Computed values

When NiSe in P4_2/mmc, tetragonal (ε_[001] = +3%, uniaxial) is calculated with PET-OMat-S (machine-learned potential), the strain energy Es is 4.815 meV per atom and the applied uniaxial stress (σ > 0 for tension) is 2.740 GPa. We ran GGA-PBE on ordered Si0.5Ge2.5N4 in I-4, tetragonal (under biaxial strain of -2% in the (001) plane) and found that its lattice parameter a is 6.694 Å, its cell length c is 6.917 Å, its density is 5.393 g/cc, its average nearest-neighbor distance is 1.811 Å, its d_min(Ge–first shell) is 1.838 Å and its distance from germanium to the furthest atom in its first coordination sphere is 1.870 Å. When ScTaCl8 in P2 is calculated with PBE+D3(BJ) (remark: without LO-TO splitting), the highest Γ-point phonon frequency is 406 cm^-1. We ran GGA-PBE on TaPbS2 in P63/mmc (-1.6% biaxial strain in the (0001) plane) and found that its lattice parameter a is 3.318 Å, its cell length c is 18.09 Å, its density is 8.708 g/cc, its average nearest-neighbor distance is 2.595 Å, its d_min(S–first shell) is 2.475 Å and its distance from sulfur to the furthest atom in its first coordination sphere is 2.475 Å. Experimentally, unstrained TaPbS2 (hexagonal, P63/mmc) has a = 3.32 Å.